DFT results

With r2SCAN+rVV10, we obtain for the reaction AsH3(g) → AsH2* + H* (dissociative adsorption) at the two atoms of one dimer (bare Ge and bare Ge) on clean germanium (001) surface with a 2×1 reconstruction (lateral cell area of 2.56 nm²) a length of the newly formed As-Ge bond in the product of 2.45 Å and a length of the newly formed H-Ge bond in the product of 1.54 Å.
Calculations on the reaction AsH3 → AsH2* + H* (opening one of the surface's Si-Ge bonds) on Si0.5Ge0.5(100)-(2×1), with one H on each dimer atom (1.22 nm² cell) with r2SCAN+rVV10 (remark: one random arrangement of the alloy) yield an As–Ge bond length of the newly formed bond in the product of 2.45 Å and a H–Si bond length of the newly formed bond in the product of 1.49 Å.